{"compound": "RbErP2O7", "space_group": "P21/c", "method": "r2SCAN meta-GGA", "field gradient Vzz (Rb) [×10²¹ V/m²]": -3.35, "field gradient's asymmetry (Rb)": 0.13, "quadrupole coupling size (Rb) [MHz]": 10.8, "highest NQR line (Rb) [MHz]": 5.42}